First-principles data

Within r2SCAN+U, trigonal RuFeBaO₆ (space group P312, no. 149) is found to have a Ba 5d contribution to N(E_F) in states per eV per Ba atom of 0.013, a Fe 3d contribution to N(E_F) in states per eV per Fe atom of 0.20, a Ru 4d contribution to N(E_F) in states per eV per Ru atom of 0.19 and an O 2p contribution to N(E_F) in states per eV per O atom of 0.16.
Within r²SCAN, monoclinic CuIrCa₄ (space group C2/c, no. 15) is found to have a Ca 3d contribution to N(E_F) in states per eV per Ca atom of 0.37, an Ir 5d contribution to N(E_F) in states per eV per Ir atom of 0.18 and a Cu 3d contribution to N(E_F) in states per eV per Cu atom of 0.037.
tetragonal Pd₅Ti₄Zr (space group P4/mmm, no. 123) was studied in r²SCAN, where its Zr 4d contribution to N(E_F) in states per eV per Zr atom equals 0.91, its Ti 3d contribution to N(E_F) in states per eV per Ti atom equals 1.22 and its Pd 4d contribution to N(E_F) in states per eV per Pd atom equals 0.28.
Within r²SCAN, Ca3Rh2As4 (space group C2/m) is found to have a Ca 3d contribution to N(E_F) in states per eV per Ca atom of 0.17, a Rh 4d contribution to N(E_F) in states per eV per Rh atom of 0.56, an As 4s contribution to N(E_F) in states per eV per As atom of 0.021 and an As 4p contribution to N(E_F) in states per eV per As atom of 0.30.